First-principles data

r2SCAN shifted to the HSE06 gap gives TlCrAsO6 (space group No. 5) a n(589 nm) at 29° from c of 2.36, a RI at 589 nm (along b) of 2.89 and a n(589 nm) at 30° from the a axis of 3.00. DFT (r2SCAN) gives Ba4HfN4 (space group No. 2) an elastic constant C24 of 2.9 GPa, an elastic constant C25 of 14.8 GPa, an elastic constant C26 of 4.0 GPa, an elastic constant C34 of -9.8 GPa, an elastic constant C35 of -0.1 GPa and an elastic constant C36 of 10.5 GPa. DFT (r2SCAN) gives LiTbSe2 (space group R-3m) a Pugh ratio (K/G) of 1.66, a longitudinal speed of sound of 3.72 km/s, a shear sound velocity of 2.15 km/s, a mean acoustic wave velocity of 2.39 km/s, a Debye characteristic temperature of 249 K and a κ_ph,min of 0.55 W/(m·K). DFT (r2SCAN) predicts that FeCo2Pt8 (space group C2/m) has an average QTAIM charge of Fe of 1.01 e, an average QTAIM charge of Co of 0.68 e and an average QTAIM charge of Pt of -0.30 e.